Relaxed structures from a DFT study of these cases:
- a Ga dangling bond (backed by three N) with added F near the interface of HfO2 on GaN(0001)
- a Ga dangling bond (backed by three N) near the interface of HfO2 on GaN(0001)

They can include metastable forms and reference structures, such as a clean host or a free molecule. Learned potentials proposed many of the starting structures, and made any amorphous part.

A periodic cell (FGa75H4Hf36N75O73, charge -1), relaxed in r2SCAN:
264
Lattice="11.4785 0 0 -0.4415 11.47 0 0.3635 -0.1144 23.3649" pbc="T T T"
N 6.72 0.413 0.076
N 8.949 2.596 0.06
N 5.781 3.361 0.062
N 2.582 3.954 0.07
N 10.977 4.719 0.094
N 4.893 6.371 0.094
N 1.835 7.022 0.093
N 10.247 7.876 0.066
N 1.004 10.271 0.067
N 0.569 1.59 0.16
N 7.99 5.622 0.216
N 7.001 8.631 0.193
N 4.166 9.339 0.201
N 9.331 10.923 0.317
N 3.676 0.971 0.361
Ga 4.376 4.558 0.712
Ga 0.56 8.444 0.673
Ga 8.819 9.073 0.727
Ga 8.486 0.841 0.781
Ga 10.732 2.916 0.809
Ga 7.547 3.78 0.772
Ga 1.271 5.248 0.761
Ga 9.816 6.1 0.779
Ga 5.841 10.07 0.844
Ga 2.801 10.59 0.761
Ga 5.396 1.617 0.875
Ga 2.247 2.192 0.886
Ga 6.633 6.853 0.934
Ga 3.547 7.593 0.878
Ga -0.334 11.388 0.977
N 0.532 8.456 2.621
N 8.47 0.759 2.747
N 7.567 3.795 2.743
N 4.462 4.563 2.709
N 1.413 5.258 2.677
N 9.695 6.076 2.689
N 8.877 9.137 2.72
N 5.382 1.532 2.804
N 2.273 2.235 2.822
N 10.677 3.002 2.775
N 6.65 6.856 2.837
N 3.582 7.615 2.803
N 5.827 9.971 2.795
N 2.742 10.665 2.751
N -0.378 11.425 2.873
Ga 6.716 0.267 3.429
Ga 3.613 0.968 3.407
Ga 8.909 2.534 3.408
Ga 5.8 3.325 3.396
Ga 2.707 4.041 3.38
Ga 11.091 4.829 3.405
Ga 8.004 5.578 3.406
Ga 4.881 6.331 3.428
Ga 1.782 7.094 3.393
Ga 10.234 7.872 3.377
Ga 7.134 8.66 3.416
Ga 4.056 9.406 3.405
Ga 0.983 10.144 3.404
Ga 9.311 10.906 3.413
Ga 0.5 1.754 3.462
F 0.054 6.615 4.169
N 6.699 0.241 5.374
N 3.6 0.984 5.362
N 0.499 1.735 5.406
N 8.889 2.517 5.377
N 5.806 3.308 5.354
N 2.708 4.059 5.352
N 11.073 4.721 5.441
N 8.021 5.59 5.369
N 4.936 6.35 5.379
N 1.92 7.135 5.437
N 10.138 7.956 5.431
N 7.113 8.657 5.376
N 4.056 9.414 5.367
N 0.952 10.146 5.37
N 9.312 10.942 5.373
Ga 8.454 0.743 6.019
Ga 5.368 1.512 5.97
Ga 2.271 2.268 5.977
Ga 7.581 3.809 5.993
Ga 4.473 4.575 5.987
Ga 1.372 5.339 5.999
Ga 9.798 6.108 6.003
Ga 6.698 6.868 6.007
Ga 3.634 7.638 6.038
Ga 0.491 8.356 6.009
Ga 5.803 9.928 6.006
Ga 2.715 10.664 5.993
Ga 11.093 11.415 5.995
Ga 10.651 2.994 6.066
Ga 8.855 9.183 6.063
N 5.382 1.493 7.916
N 2.276 2.266 7.931
N 4.488 4.572 7.938
N 2.713 10.672 7.949
N 11.532 -0.026 7.96
N 8.461 0.724 7.98
N 10.665 3.023 8.046
N 7.586 3.798 7.954
N 1.382 5.328 7.989
N 9.776 6.099 7.989
N 6.683 6.875 7.98
N 3.602 7.631 8.004
N 0.485 8.377 7.99
N 8.874 9.17 8.025
N 5.8 9.915 7.963
Ga 3.614 0.998 8.535
Ga 5.806 3.275 8.533
Ga 2.726 4.046 8.547
Ga 6.688 0.217 8.595
Ga 0.534 1.737 8.609
Ga 8.884 2.501 8.601
Ga 11.094 4.839 8.634
Ga 8.007 5.594 8.59
Ga 4.916 6.35 8.609
Ga 1.824 7.118 8.603
Ga 10.19 7.883 8.646
Ga 4.045 9.415 8.612
Ga 0.937 10.173 8.568
Ga 7.116 8.664 8.657
Ga 9.349 10.934 8.661
N 6.695 0.201 10.546
N 3.639 1.006 10.463
N 5.811 3.254 10.463
N 2.764 4.033 10.491
N 7.975 5.584 10.547
N 0.93 10.194 10.51
N 0.565 1.758 10.589
N 8.885 2.479 10.576
N 4.881 6.351 10.58
N 1.796 7.115 10.603
N 10.179 7.878 10.618
N 7.107 8.679 10.614
N 4.027 9.42 10.57
N 9.373 10.937 10.629
N 11.101 4.853 10.663
Ga 2.37 2.265 11.134
Ga 10.67 3.026 11.08
Ga 7.543 3.782 11.063
Ga 4.525 4.525 11.128
Ga 1.465 5.276 11.139
Ga 0.463 8.444 11.125
Ga 2.701 10.718 11.089
Ga 8.434 0.667 11.189
Ga 5.39 1.494 11.161
Ga 6.668 6.892 11.158
Ga 3.564 7.655 11.195
Ga 11.576 -0.026 11.27
Ga 9.7 6.116 11.307
Ga 5.764 9.944 11.29
Ga 8.875 9.157 11.363
O 10.591 2.799 12.937
O 7.507 3.668 12.933
H 8.853 9.244 12.914
O 2.495 11.032 12.871
O 5.355 1.293 12.965
O 2.509 2.388 13.03
O 4.814 4.224 12.954
O 2.071 5.261 12.952
O 6.415 6.901 13.001
O 0.622 8.629 13.004
O 0.325 0.077 13.144
O 8.296 0.605 13.115
O 9.239 6.225 13.084
O 3.388 7.87 13.086
O 5.626 9.935 13.151
Hf 8.811 2.465 13.915
Hf 1.536 7.044 13.887
Hf 0.695 1.932 13.989
Hf 6.453 5.104 14.094
Hf 3.914 0.834 14.169
Hf 5.138 8.04 14.189
Hf 3.356 4.346 14.345
Hf 1.23 10.194 14.344
O 4.709 6.035 14.62
O 11.441 5.981 14.681
Hf 6.881 11.08 14.655
Hf 9.434 6.18 15.02
O 6.824 8.997 14.976
O 8.951 4.101 15.067
O 1.873 0.808 15.163
O 1.487 3.414 15.199
O 3.085 10.451 15.17
O 10.462 1.837 15.369
O 2.42 5.913 15.428
O 5.562 0.404 15.545
O 7.756 1.704 15.536
O 3.976 2.542 15.46
O 1.465 8.273 15.48
O 7.439 6.324 15.585
O 6.038 4.097 15.78
O 11.329 10.152 15.806
O 8.556 10.718 15.869
O 4.301 8.386 16.116
O 9.696 7.937 16.23
Hf 0.699 4.947 16.33
Hf 10.719 0.177 16.673
Hf 6.005 2.23 16.706
Hf 7.838 8.837 16.657
Hf 9.369 3.134 16.919
O 9.997 5.252 16.863
Hf 4.198 10.402 16.854
Hf 2.985 7.138 16.995
Hf 2.513 2.217 17.05
O 6.246 10.188 17.113
Hf -0.005 8.588 17.195
O 4.658 5.86 17.3
O 2.426 4.355 17.373
Hf 6.683 5.463 17.426
O 0.723 6.594 17.519
O 0.848 1.179 17.555
O 7.538 3.453 17.597
O 11.405 3.57 17.584
O 3.556 0.523 17.699
O 6.886 7.515 17.909
O 2.054 8.914 17.857
O 9.799 1.424 18.043
O 4.432 2.842 18.098
O 10.638 10.208 18.198
O 6.115 0.926 18.346
O 8.198 9.587 18.659
Hf 3.831 4.746 18.798
O 8.425 5.817 18.805
O 4.435 9.831 18.835
Hf 10.403 5.641 18.862
O 3.086 6.742 19.053
O 10.43 7.673 19.1
Hf 11.531 2.258 19.19
Hf 6.381 10.58 19.158
O 2.151 2.676 19.303
O 5.871 4.861 19.251
Hf 4.309 1.166 19.622
O 10.069 3.725 19.609
Hf 7.91 7.601 19.712
Hf 2.854 8.945 19.709
Hf 9.642 10.492 19.949
O 11.383 0.581 20.325
O 2.347 10.745 20.332
O 8.349 0.177 20.429
O 6.439 8.933 20.44
O 5.7 0.068 20.736
O 5.535 2.518 20.687
O 1.387 5.112 20.661
O 1.345 7.899 20.812
O 3.909 4.714 20.948
O 10.078 5.906 21.047
O 9.038 8.757 20.993
O 3.998 7.934 21.113
Hf 6.151 4.419 21.168
O 6.894 6.468 21.162
O 11.173 9.875 21.223
O 2.961 1.495 21.336
O 11.679 2.871 21.266
O 7.926 3.421 21.25
Hf 10.84 7.849 21.296
Hf 2.147 3.352 21.43
Hf 2.634 6.448 21.398
Hf 7.08 1.347 21.5
Hf 1.445 -0.041 21.617
Hf 9.989 3.926 21.661
Hf 5.776 8.031 22.064
H 8.214 5.738 22.593
H 3.998 0.96 22.708
H 9.794 10.809 22.67

A periodic cell (FGa75H4Hf36N75O73, charge +1), relaxed in r2SCAN:
264
Lattice="11.4785 0 0 -0.4415 11.47 0 0.3635 -0.1144 23.3649" pbc="T T T"
N 10.219 7.86 0.031
N 6.722 0.413 0.076
N 8.939 2.589 0.071
N 5.783 3.364 0.08
N 2.591 3.94 0.053
N 10.936 4.707 0.105
N 4.929 6.348 0.055
N 1.006 10.296 0.052
N 0.56 1.596 0.178
N 1.846 7.026 0.203
N 7.001 8.628 0.195
N 4.187 9.379 0.155
N 8.016 5.628 0.261
N 9.334 10.918 0.316
N 3.675 0.976 0.361
Ga 0.499 8.502 0.541
Ga 4.378 4.552 0.7
Ga 1.229 5.153 0.671
Ga 8.814 9.073 0.704
Ga 2.806 10.597 0.739
Ga 8.482 0.836 0.776
Ga 10.713 2.898 0.808
Ga 7.548 3.779 0.775
Ga 9.835 6.111 0.809
Ga 3.665 7.636 0.77
Ga 5.849 10.079 0.824
Ga 5.398 1.617 0.869
Ga 2.244 2.187 0.878
Ga 6.642 6.85 0.926
Ga -0.338 11.395 0.973
N 0.455 8.445 2.524
N 1.341 5.236 2.632
Ga 1.794 7.078 2.597
N 8.467 0.754 2.747
N 4.436 4.568 2.708
N 3.615 7.617 2.721
N 8.88 9.126 2.716
N 2.722 10.65 2.744
N 5.377 1.531 2.803
N 2.268 2.247 2.822
N 10.673 3.001 2.785
N 7.575 3.812 2.751
N 9.79 6.104 2.774
N 6.662 6.845 2.837
N 5.82 9.964 2.787
N -0.372 11.404 2.877
Ga 6.71 0.263 3.422
Ga 3.605 0.965 3.398
Ga 8.898 2.528 3.405
Ga 5.794 3.328 3.388
Ga 2.69 4.051 3.384
Ga 11.093 4.8 3.4
Ga 8.026 5.585 3.422
Ga 4.882 6.324 3.409
Ga 10.24 7.899 3.367
Ga 7.128 8.657 3.401
Ga 4.049 9.405 3.383
Ga 0.975 10.108 3.401
Ga 9.307 10.904 3.405
Ga 0.501 1.74 3.453
F 1.351 7.244 4.481
N 5.796 3.308 5.347
N 6.698 0.233 5.367
N 3.596 0.969 5.354
N 0.494 1.756 5.399
N 8.894 2.522 5.372
N 2.694 4.061 5.357
N 11.107 4.819 5.378
N 8.024 5.589 5.379
N 4.907 6.348 5.365
N 10.229 7.892 5.367
N 7.123 8.64 5.364
N 4.038 9.389 5.352
N 0.943 10.125 5.38
N 9.32 10.918 5.366
N 1.814 7.093 5.915
Ga 8.458 0.732 6.016
Ga 5.366 1.505 5.968
Ga 2.276 2.247 5.984
Ga 10.647 3.031 6.035
Ga 7.57 3.8 5.996
Ga 4.468 4.565 5.998
Ga 9.787 6.106 6.026
Ga 6.689 6.86 6.009
Ga 8.874 9.146 6.029
Ga 5.808 9.922 6
Ga 2.71 10.659 6.005
Ga 11.086 11.438 5.999
Ga 1.352 5.196 6.148
Ga 3.69 7.65 6.085
Ga 0.385 8.477 6.209
N 5.374 1.487 7.909
N 2.272 2.262 7.932
N 7.576 3.792 7.948
N 4.474 4.566 7.942
N 11.526 -0.019 7.958
N 8.458 0.715 7.969
N 10.659 3.045 8.011
N 9.772 6.102 7.995
N 6.662 6.867 7.972
N 3.575 7.618 8.024
N 8.875 9.15 7.993
N 5.785 9.905 7.951
N 2.7 10.664 7.954
N 1.367 5.298 8.08
N 0.443 8.404 8.119
Ga 3.612 0.992 8.545
Ga 5.799 3.266 8.539
Ga 6.682 0.211 8.591
Ga 0.521 1.75 8.609
Ga 8.881 2.495 8.59
Ga 2.736 4.02 8.602
Ga 7.99 5.587 8.592
Ga 4.905 6.335 8.634
Ga 7.107 8.659 8.648
Ga 4.034 9.416 8.631
Ga 0.929 10.211 8.633
Ga 11.063 4.833 8.697
Ga 1.799 7.114 8.677
Ga 10.146 7.876 8.72
Ga 9.341 10.923 8.656
N 6.689 0.196 10.535
N 3.634 0.998 10.467
N 5.802 3.249 10.462
N 2.763 4.022 10.526
N 7.965 5.58 10.539
N 0.554 1.76 10.583
N 8.884 2.475 10.558
N 4.87 6.345 10.589
N 1.783 7.11 10.645
N 7.1 8.675 10.6
N 4.018 9.412 10.576
N 0.923 10.204 10.551
N 9.366 10.927 10.622
N 11.087 4.851 10.695
N 10.156 7.872 10.666
Ga 10.659 3.018 11.098
Ga 7.537 3.773 11.055
Ga 2.701 10.716 11.111
Ga 8.428 0.665 11.181
Ga 5.387 1.488 11.166
Ga 2.362 2.249 11.153
Ga 4.526 4.517 11.156
Ga 1.461 5.262 11.179
Ga 6.66 6.89 11.16
Ga 3.56 7.65 11.221
Ga 0.446 8.45 11.159
Ga 11.56 -0.018 11.29
Ga 9.676 6.105 11.336
Ga 5.76 9.941 11.29
Ga 8.851 9.162 11.385
O 10.589 2.8 12.946
O 7.505 3.659 12.916
H 8.811 9.267 12.933
O 2.491 11.033 12.884
O 5.359 1.284 12.967
O 2.504 2.374 13.038
O 4.827 4.222 12.972
O 2.086 5.262 12.976
O 6.403 6.898 12.996
O 0.611 8.631 13.027
O 8.293 0.611 13.101
O 9.188 6.206 13.096
O 3.385 7.875 13.099
O 5.62 9.936 13.143
O 0.316 0.088 13.156
Hf 8.804 2.466 13.915
Hf 1.54 7.048 13.902
Hf 0.698 1.941 14.004
Hf 6.485 5.105 14.093
Hf 3.914 0.833 14.174
Hf 5.136 8.035 14.2
Hf 3.386 4.361 14.376
Hf 1.225 10.201 14.354
O 4.723 6.036 14.632
Hf 6.872 11.083 14.637
O 11.437 5.98 14.671
Hf 9.431 6.189 15.027
O 6.819 9.003 14.964
O 8.894 4.112 15.061
O 1.873 0.813 15.176
O 1.495 3.416 15.213
O 3.078 10.451 15.178
O 10.452 1.86 15.382
O 2.423 5.93 15.442
O 5.559 0.398 15.546
O 7.745 1.702 15.528
O 3.985 2.539 15.466
O 1.452 8.278 15.499
O 7.435 6.347 15.587
O 6.026 4.107 15.779
O 11.321 10.162 15.808
O 8.552 10.725 15.858
O 4.292 8.384 16.126
O 9.7 7.941 16.231
Hf 0.702 4.953 16.324
Hf 7.838 8.839 16.637
Hf 10.704 0.18 16.671
Hf 6.002 2.23 16.695
O 9.993 5.246 16.836
Hf 9.356 3.138 16.909
Hf 4.196 10.398 16.854
Hf 2.518 2.214 17.044
Hf 2.979 7.141 17.018
O 6.246 10.183 17.107
Hf -0.002 8.596 17.184
O 4.657 5.88 17.317
O 2.437 4.354 17.363
Hf 6.685 5.467 17.415
O 0.711 6.589 17.53
O 0.836 1.209 17.552
O 7.53 3.448 17.589
O 11.391 3.622 17.628
O 3.548 0.516 17.707
O 6.897 7.516 17.902
O 2.055 8.901 17.883
O 9.792 1.431 18.044
O 4.428 2.83 18.106
O 10.655 10.212 18.2
O 6.117 0.926 18.341
O 8.22 9.591 18.635
Hf 3.844 4.734 18.786
Hf 10.41 5.599 18.842
O 8.433 5.795 18.771
O 4.443 9.835 18.842
O 3.067 6.723 19.096
O 10.401 7.646 19.106
Hf 6.401 10.585 19.133
Hf 11.513 2.257 19.185
O 5.881 4.854 19.247
O 2.132 2.718 19.315
Hf 4.33 1.14 19.615
O 10.042 3.705 19.619
Hf 7.961 7.59 19.666
Hf 2.874 8.94 19.722
Hf 9.645 10.493 19.943
O 11.383 0.581 20.326
O 2.352 10.739 20.323
O 8.359 0.181 20.417
O 6.471 8.932 20.394
O 5.717 0.056 20.731
O 5.539 2.513 20.696
O 1.348 5.144 20.74
O 3.898 4.709 20.935
O 1.368 7.912 20.878
O 10.056 5.89 21.039
O 9.037 8.765 20.989
O 6.935 6.471 21.138
O 4.027 7.922 21.132
Hf 6.154 4.418 21.155
Hf 10.832 7.83 21.244
O 11.181 9.863 21.215
O 2.963 1.48 21.332
O 11.678 2.871 21.272
O 7.923 3.421 21.266
Hf 2.15 3.339 21.376
Hf 2.652 6.437 21.404
Hf 7.087 1.339 21.489
Hf 1.444 -0.04 21.586
Hf 9.974 3.921 21.65
Hf 5.847 8.03 21.994
H 8.282 5.752 22.633
H 3.991 0.966 22.707
H 9.798 10.809 22.668

A periodic cell (FGa75H4Hf36N75O73, net moment 1 μB), relaxed in r2SCAN:
264
Lattice="11.4785 0 0 -0.4415 11.47 0 0.3635 -0.1144 23.3649" pbc="T T T"
N 6.719 0.414 0.079
N 8.95 2.596 0.073
N 5.779 3.362 0.072
N 2.581 3.953 0.074
N 10.978 4.718 0.106
N 4.892 6.37 0.099
N 1.834 7.022 0.085
N 10.245 7.875 0.067
N 1.006 10.273 0.071
N 0.564 1.585 0.173
N 7.988 5.622 0.219
N 6.995 8.629 0.193
N 4.165 9.339 0.208
N 9.328 10.92 0.317
N 3.674 0.971 0.365
Ga 4.373 4.56 0.709
Ga 0.558 8.443 0.666
Ga 8.816 9.072 0.72
Ga 8.485 0.842 0.78
Ga 10.73 2.917 0.817
Ga 7.545 3.78 0.773
Ga 1.27 5.252 0.755
Ga 9.814 6.103 0.776
Ga 5.843 10.074 0.835
Ga 2.798 10.593 0.766
Ga 5.395 1.62 0.874
Ga 2.244 2.196 0.882
Ga 6.628 6.853 0.931
Ga 3.543 7.59 0.867
Ga -0.341 11.38 0.976
N 0.533 8.456 2.618
N 8.47 0.757 2.749
N 7.567 3.794 2.746
N 4.458 4.564 2.71
N 1.414 5.258 2.675
N 9.695 6.075 2.689
N 8.877 9.135 2.716
N 5.381 1.532 2.805
N 2.272 2.236 2.821
N 10.677 3 2.781
N 6.651 6.855 2.837
N 3.582 7.617 2.796
N 5.828 9.971 2.79
N 2.742 10.666 2.755
N -0.379 11.421 2.873
Ga 6.717 0.265 3.43
Ga 3.615 0.968 3.41
Ga 8.909 2.53 3.413
Ga 5.801 3.323 3.399
Ga 2.709 4.038 3.386
Ga 11.092 4.823 3.411
Ga 8.004 5.574 3.409
Ga 4.883 6.329 3.427
Ga 1.788 7.094 3.398
Ga 10.235 7.869 3.376
Ga 7.136 8.657 3.415
Ga 4.061 9.404 3.405
Ga 0.987 10.141 3.407
Ga 9.31 10.902 3.416
Ga 0.502 1.749 3.466
F 0.058 6.612 4.166
N 6.699 0.241 5.373
N 3.601 0.985 5.361
N 0.499 1.734 5.406
N 8.889 2.515 5.378
N 5.806 3.309 5.353
N 2.708 4.059 5.352
N 11.074 4.719 5.44
N 8.021 5.589 5.369
N 4.935 6.35 5.375
N 1.924 7.135 5.434
N 10.14 7.953 5.424
N 7.115 8.656 5.373
N 4.059 9.414 5.363
N 0.954 10.145 5.369
N 9.314 10.939 5.373
Ga 8.453 0.743 6.025
Ga 5.369 1.513 5.975
Ga 2.269 2.268 5.985
Ga 7.58 3.808 5.999
Ga 4.471 4.577 5.992
Ga 1.37 5.34 6.006
Ga 9.795 6.107 6.01
Ga 6.697 6.869 6.011
Ga 3.634 7.64 6.044
Ga 0.491 8.358 6.015
Ga 5.804 9.93 6.011
Ga 2.716 10.666 5.998
Ga 11.092 11.415 6.003
Ga 10.649 2.993 6.072
Ga 8.855 9.183 6.067
N 5.383 1.493 7.915
N 2.277 2.267 7.932
N 4.489 4.572 7.937
N 2.715 10.672 7.948
N 11.534 -0.026 7.96
N 8.463 0.723 7.98
N 10.666 3.022 8.044
N 7.586 3.797 7.953
N 1.383 5.328 7.987
N 9.777 6.099 7.987
N 6.683 6.875 7.977
N 3.603 7.631 8.003
N 0.486 8.377 7.988
N 8.876 9.169 8.021
N 5.802 9.915 7.962
Ga 3.617 0.998 8.54
Ga 5.807 3.275 8.537
Ga 6.69 0.216 8.599
Ga 0.535 1.737 8.615
Ga 8.885 2.499 8.606
Ga 2.728 4.046 8.553
Ga 11.096 4.838 8.64
Ga 8.008 5.593 8.594
Ga 4.917 6.35 8.615
Ga 1.826 7.117 8.609
Ga 4.047 9.414 8.617
Ga 0.939 10.173 8.574
Ga 10.192 7.881 8.651
Ga 7.118 8.662 8.661
Ga 9.351 10.933 8.666
N 6.697 0.201 10.545
N 3.641 1.007 10.464
N 5.812 3.255 10.463
N 2.765 4.034 10.492
N 7.977 5.584 10.545
N 0.932 10.195 10.51
N 0.567 1.758 10.589
N 8.887 2.479 10.576
N 4.882 6.351 10.58
N 1.798 7.115 10.602
N 10.181 7.879 10.617
N 7.109 8.679 10.613
N 4.029 9.42 10.569
N 9.375 10.936 10.629
N 11.103 4.853 10.661
Ga 2.371 2.265 11.139
Ga 10.671 3.026 11.084
Ga 7.544 3.782 11.065
Ga 4.525 4.525 11.132
Ga 1.466 5.276 11.143
Ga 0.464 8.444 11.129
Ga 2.702 10.719 11.091
Ga 8.436 0.667 11.191
Ga 5.392 1.494 11.164
Ga 6.67 6.891 11.161
Ga 3.565 7.655 11.199
Ga 11.578 -0.025 11.275
Ga 9.701 6.116 11.307
Ga 5.766 9.944 11.292
Ga 8.876 9.156 11.366
O 10.593 2.801 12.938
O 7.507 3.668 12.931
H 8.856 9.243 12.916
O 2.494 11.038 12.87
O 5.361 1.291 12.966
O 2.508 2.393 13.032
O 4.814 4.223 12.955
O 2.07 5.264 12.954
O 6.415 6.899 13.001
O 0.624 8.63 13.004
O 0.326 0.08 13.146
O 8.299 0.605 13.112
O 9.24 6.226 13.08
O 3.389 7.87 13.086
O 5.625 9.935 13.149
Hf 8.812 2.467 13.913
Hf 1.537 7.046 13.891
Hf 0.696 1.935 13.993
Hf 6.454 5.103 14.095
Hf 3.917 0.835 14.169
Hf 5.139 8.039 14.189
Hf 3.355 4.347 14.345
Hf 1.231 10.198 14.343
O 4.708 6.033 14.621
Hf 6.88 11.082 14.65
O 11.441 5.983 14.682
Hf 9.433 6.184 15.017
O 6.824 9 14.973
O 8.946 4.104 15.064
O 1.879 0.812 15.164
O 1.485 3.415 15.207
O 3.087 10.449 15.165
O 10.462 1.843 15.373
O 2.42 5.917 15.433
O 5.563 0.403 15.546
O 7.756 1.704 15.533
O 3.98 2.544 15.456
O 1.46 8.277 15.483
O 7.438 6.328 15.582
O 6.04 4.099 15.784
O -0.147 10.16 15.806
O 8.555 10.722 15.869
O 4.301 8.384 16.116
O 9.699 7.941 16.226
Hf 0.699 4.953 16.332
Hf 10.715 0.179 16.674
Hf 6.009 2.229 16.705
Hf 7.84 8.84 16.651
Hf 4.197 10.399 16.849
Hf 9.369 3.137 16.914
O 9.99 5.258 16.86
Hf 2.518 2.215 17.041
Hf 2.987 7.14 16.999
O 6.246 10.186 17.113
Hf -0.004 8.592 17.186
O 4.661 5.866 17.304
O 2.425 4.352 17.375
Hf 6.69 5.463 17.421
O 0.719 6.598 17.526
O 0.845 1.196 17.552
O 7.541 3.449 17.596
O 11.395 3.597 17.609
O 3.554 0.519 17.696
O 6.898 7.512 17.907
O 2.059 8.915 17.856
O 9.802 1.429 18.046
O 4.432 2.838 18.096
O 10.645 10.207 18.2
O 6.113 0.926 18.351
O 8.204 9.587 18.656
Hf 3.837 4.741 18.788
O 8.425 5.8 18.81
O 4.436 9.834 18.835
Hf 10.405 5.624 18.861
O 3.087 6.741 19.064
O 10.4 7.66 19.11
Hf 11.531 2.258 19.189
O 5.876 4.852 19.245
Hf 6.384 10.578 19.151
O 2.158 2.674 19.313
Hf 4.305 1.157 19.616
O 10.065 3.715 19.626
Hf 7.93 7.596 19.7
Hf 2.853 8.957 19.705
Hf 9.642 10.492 19.948
O 11.381 0.582 20.327
O 2.343 10.758 20.319
O 8.35 0.176 20.426
O 6.447 8.929 20.43
O 5.698 0.061 20.736
O 5.529 2.514 20.691
O 1.37 5.115 20.655
O 1.338 7.907 20.803
O 3.904 4.718 20.943
O 9.035 8.763 21.001
O 10.073 5.899 21.058
O 3.993 7.95 21.122
Hf 6.153 4.412 21.154
O 6.896 6.466 21.16
O 11.174 9.875 21.227
O 11.687 2.867 21.279
O 7.924 3.412 21.259
Hf 10.835 7.847 21.285
O 2.959 1.492 21.352
Hf 2.154 3.354 21.409
Hf 2.627 6.451 21.367
Hf 7.076 1.339 21.489
Hf 1.442 -0.036 21.607
Hf 9.988 3.923 21.66
Hf 5.784 8.023 22.04
H 8.215 5.734 22.595
H 3.994 0.958 22.711
H 9.793 10.808 22.67
